Q: What does r²SCAN+rVV10 give for Mo₂O₁₁Sb₂ in R-3m?
A: The ΔE_hull is 69 meV/atom, the E_coh per atom is 5.01 eV/atom, the density ρ is 4.52 g/cc and the formation enthalpy with spin-orbit coupling is -1.738 eV/atom.

Q: What does r2SCAN give for Na₂O₆Si₂Zn in C2/c?
A: The bulk modulus B_0 is 77 GPa.